Calculated properties

At the rVV10 level, AuF2 (space group Cmce) (-2% uniaxial strain along [001]) shows a lowest zone-center optical phonon frequency (negative if imaginary) of 63.01 cm^-1.

At the DFT-PBEsol level, LiZn2GaO4 (space group I-42m) shows a lowest zone-center optical phonon frequency (negative if imaginary) of 148.1 cm^-1, an average ε_∞ of 4.000 and a static refractive index n(0) averaged over directions of 2.000.

According to DFT-r2SCAN, AuPt2Sn (space group P4/mmm) has a lowest zone-center optical phonon frequency (negative if imaginary) of 50.46 cm^-1.

At the BLYP level, hexagonal NbB2 shows a lowest zone-center optical phonon frequency (negative if imaginary) of 373.9 cm^-1.